DFT results

## Al8N4AsP3 (space group Cm, No. 8), uniaxial ε_[010] = +2.25%, ε⊥ = 0
HSE06 results
mean nearest-neighbor separation: 2.026 Å
shortest center-to-vertex distance in the N coordination polyhedron: 1.909 Å
longest N–neighbour distance in the first coordination sphere: 2.058 Å

## In4AlP2Sb3 (space group C2, No. 5), [001], [010] shear strain component = +5.4%
r²SCAN results
mean nearest-neighbor separation: 2.564 Å
shortest center-to-vertex distance in the In coordination polyhedron: 2.566 Å
longest In–neighbour distance in the first coordination sphere: 2.840 Å